Computed values

We ran ωB97M-V/SMD//B3LYP-D4 on the breaking of the Si-N bond by H₂PO₄⁻(aq) in SiN_x modeled as the cluster Si(OH)₃-NHSi(OH)₃ (associative pathway, 3 additional explicit waters, etchant concentration 1 mol/L) (remark: this method missed its lab check) and found that its Gibbs free energy of association of the separated reactants into the reactant complex at 25 °C is -11.6 kJ mol⁻¹, its relative Gibbs energy of TS1 (Si-O formation, 25 °C, separated reactants taken as zero) is 47.9 kJ mol⁻¹, its ΔG_IM relative to the sum of the isolated reactants (adduct intermediate, T = 25 °C) is -0.8 kJ mol⁻¹, its Gibbs energy of the Si–N cleavage transition state (TS2) at 25 °C measured from the reactants at infinite separation is 4.9 kJ mol⁻¹ and its Gibbs free energy of the product complex relative to the separated reactants at 25 °C is -42.2 kJ mol⁻¹.

When the aqueous-phase scission of the Si-O linkage by OH⁻ in the Si(CH₃)(OH)₂-OSiH₃ cluster representing an organosilicate low-κ dielectric (associative pathway, 6 additional explicit waters, etchant concentration 1 mol/L) is calculated with r²SCAN-D4/SMD//B3LYP-D4 (remark: this method missed its lab check), the Gibbs free energy of association of the separated reactants into the reactant complex at 25 °C is -20.4 kJ mol⁻¹, the relative Gibbs energy of TS1 (Si-O formation, 25 °C, separated reactants taken as zero) is 42.5 kJ mol⁻¹, the ΔG_IM relative to the sum of the isolated reactants (adduct intermediate, T = 25 °C) is 24.2 kJ mol⁻¹, the Gibbs energy of the Si–O cleavage transition state (TS2) at 25 °C measured from the reactants at infinite separation is 36.6 kJ mol⁻¹ and the Gibbs free energy of the product complex relative to the separated reactants at 25 °C is -23.6 kJ mol⁻¹.

When HF₂⁻-mediated Sn–O bond scission in the SnO₂ model cluster Sn(OH)F₂-OSn(OH)₃ in water (3 additional explicit water molecules, 1 M etchant, pathway in which the metal first binds the incoming group) is calculated with r²SCAN-D4/SMD//B3LYP-D4 (remark: this method missed its lab check; includes the metal's uptake of water; the metal may hold too few waters; forms with a further bridge, which can be much lower, were left out), the Gibbs free energy of association of the separated reactants into the reactant complex at 25 °C is -151.2 kJ mol⁻¹, the free energy of TS1 (Sn–F formation with H transfer) relative to the isolated reactants at 25 °C is -118.8 kJ mol⁻¹, the G(first intermediate) − G(separated reactants) at 25 °C (intermediate with the bond intact and a new non-water group on the metal) is -192.0 kJ mol⁻¹, the Gibbs energy of the second transition state relative to the separated reactants (Sn-F forms, Sn-O breaks and H transfer, 25 °C) is -127.2 kJ/mol, the Gibbs free energy of the second intermediate (bond intact, new non-water ligand on the metal) relative to the separated reactants at 25 °C is -208.2 kJ mol⁻¹ and the Gibbs energy of the third transition state relative to the separated reactants (Sn-O forms and Sn-O breaks, 25 °C) is -129.6 kJ/mol.

When H₃O⁺-promoted acid hydrolysis of the B–O bond of the B(OH)₂–OSi(OH)₃ cluster in water (model of borosilicate glass) (associative pathway, 2 additional explicit waters, etchant concentration 1 mol/L) is calculated with LC-ωPBE-D3(BJ)/SMD//B3LYP-D4 (remark: this method missed its lab check; probably too high, as the hydronium must stay beside the bond), the Gibbs free energy of association of the separated reactants into the reactant complex at 25 °C is 23.9 kJ mol⁻¹, the relative Gibbs energy of TS1 (B-O formation, 25 °C, separated reactants taken as zero) is 57.3 kJ mol⁻¹, the ΔG(INT1, adduct) at 25 °C relative to separated reactants is 45.9 kJ mol⁻¹, the relative Gibbs energy of the adduct INT2 (25 °C, separated reactants as zero) is 61.6 kJ mol⁻¹, the free energy of the third transition state (B-O bond breaking with hydrogen transfer) with respect to the isolated reactants at 25 °C is 63.3 kJ mol⁻¹ and the Gibbs free energy of the product complex relative to the separated reactants at 25 °C is 33.9 kJ mol⁻¹.

We ran r²SCAN-D4/SMD//B3LYP-D4 on aqueous Ta-O scission with H₃PO₄ as the etching species (TaO(OH)₂-OTaO(OH)₂ cluster for Ta₂O₅) (2 additional explicit water molecules, 1 M etchant, pathway in which the metal first binds the incoming group) (remark: this method missed its lab check; includes the metal's uptake of water; the metal may hold too few waters; forms with a further bridge, which can be much lower, were left out) and found that its Gibbs free energy of association of the separated reactants into the reactant complex at 25 °C is -62.6 kJ mol⁻¹, its relative Gibbs energy of TS1 (Ta-O formation, 25 °C, separated reactants taken as zero) is -58.9 kJ mol⁻¹, its G(first intermediate) − G(separated reactants) at 25 °C (intermediate with the bond intact and a new non-water group on the metal) is -96.7 kJ mol⁻¹, its Gibbs free energy of TS2 (Ta–O bond formation) relative to the separated reactants at 25 °C is -97.0 kJ mol⁻¹, its Gibbs free energy of the second intermediate (bond intact, new non-water ligand on the metal) relative to the separated reactants at 25 °C is -120.2 kJ mol⁻¹ and its G(TS3, Ta-O breaking) − ΣG(isolated reactants) at 25 °C is -48.9 kJ mol⁻¹.

When the oxidation of the Si–Ge bond in SiH₂(OH)-GeH₃ (a cluster model of SiGe) by aqueous H₂O₂ in the presence of F⁻ (microsolvated by 3 additional waters, 1 M etchant with its components preassociated, oxidation via a stepwise route) is calculated with LC-ωPBE-D3(BJ)/SMD//B3LYP-D4 (remark: this method missed its lab check), the Gibbs free energy of association of the separated reactants into the reactant complex at 25 °C is 9.0 kJ mol⁻¹, the free energy of TS1 (Si–O formation with H transfer) relative to the isolated reactants at 25 °C is 51.4 kJ mol⁻¹, the ΔG(INT1, adduct) at 25 °C relative to separated reactants is 44.0 kJ mol⁻¹, the G_rel of the 2nd TS (2 H transfers, T = 25 °C, zero at isolated reactants) is 49.6 kJ mol⁻¹, the relative Gibbs energy of the adduct INT2 (25 °C, separated reactants as zero) is 42.2 kJ mol⁻¹ and the Gibbs free energy of TS3 relative to separated reactants, Ge-O formation with Si-Ge and O-O cleavage and H transfer, at 25 °C is 91.8 kJ mol⁻¹.

We ran LC-ωPBE-D3(BJ)/SMD//B3LYP-D4 on Sn–O bond scission in Sn(OH)₂F-OSn(OH)₃, a molecular model of SnO₂, via acidic hydrolysis with H₃O⁺ in water (explicit solvation by 3 extra waters, 1 molar etchant, hydrolytic mechanism) (remark: this method missed its lab check; includes the metal's uptake of water; the metal may hold too few waters; forms with a further bridge, which can be much lower, were left out) and found that its Gibbs free energy of association of the separated reactants into the reactant complex at 25 °C is -105.0 kJ mol⁻¹ and its Gibbs energy of the activated complex for tin–oxygen bond rupture minus that of the isolated reactants at 25 °C is -53.3 kJ mol⁻¹.

We ran PBE0-D3(BJ)/SMD//B3LYP-D4 on the breaking of the Si-N bond by H₂PO₄⁻(aq) in SiN_x modeled as the cluster Si(NH₂)(OH)₂-NH₂ (associative pathway, 3 additional explicit waters, etchant concentration 1 mol/L) (remark: this method missed its lab check) and found that its Gibbs free energy of association of the separated reactants into the reactant complex at 25 °C is -3.2 kJ mol⁻¹, its relative Gibbs energy of TS1 (Si-O formation, 25 °C, separated reactants taken as zero) is 24.2 kJ mol⁻¹, its ΔG(INT1, adduct) at 25 °C relative to separated reactants is 17.8 kJ mol⁻¹, its relative Gibbs energy of TS2 (hydrogen transfer, 25 °C, separated reactants as zero) is 19.6 kJ mol⁻¹, its relative Gibbs energy of the adduct INT2 (25 °C, separated reactants as zero) is -30.3 kJ mol⁻¹ and its G(TS3, Si-N breaking) − ΣG(isolated reactants) at 25 °C is -17.1 kJ mol⁻¹.